Within HSE06 hybrid DFT, a neutral gold-site vacancy (V_{Au}) (site 2 of 3) in Ni3Au3InSn5 [#156] (36-atom cell, from the pure elements) (remark: doubtful: it includes the strain energy of another functional's geometry) is found to have an energy of formation of 1.3 eV.

Within PET-OMat-S (machine-learned potential), a neutral cobalt-site vacancy (V_{Co}) in FeCo2Ga4 [#139] (28-atom cell, from the pure elements) is found to have an energy of formation of 0.1 eV.